Calculated properties

Crystal; Space group; System; Method; Result
AgCu5Sn2; Pm; +1.6% axial strain in the [001] direction; PBE; volume 15.6 Å³ per atom
GeLi4OS3; Cmc21; -; RPBE; calculated smallest direct gap 2.121 eV
AgAlMo12Pt2; P2/m; -1% isotropic strain within the (010) plane; LDA; density of states within about 0.4 eV of the Fermi level 0.823 states/eV per atom
CMoN2Nb2; P3m1; -; PBE; density of states within about 0.2 eV of the Fermi level 0.235 states/eV per atom